- GaN (gallium nitride), complex of a Be substitutional on Ga and an interstitial F atom, charge -1, spin 1/2, about Cs symmetry, nucleus: Ga with 4 N at 1.92 to 1.96 Å, 1.92 Å from the atom with the most spin, mean of 2 alike: DD-PBE0 on HSE06 geometries C$_Q$(⁶⁹Ga) 20.1 MHz, net unpaired spin inside the atomic Voronoi polyhedron -0.004 electrons